Compound; System; Method; Remark; Lattice thermal conductivity at 300 K (with only the defect's mass change) [W/(m K)]; Lattice thermal conductivity at 300 K (with only the defect's force-constant change) [W/(m K)]
3C-silicon carbide; Na substitutional on Si (Na_{Si}), neutral, 3 unpaired electrons, 1e20 defects/cm³; PBEsol (partly with r2SCAN force constants) + T-matrix and Boltzmann transport; "the same calculation in r2SCAN missed its lab check; leaves out scattering by the defect's spin or reorientation; may not be converged in the phonon mesh; the change in the bonds probably reaches beyond the atoms calculated; from a small supercell, whose images affect the defect strongly"; 467; 198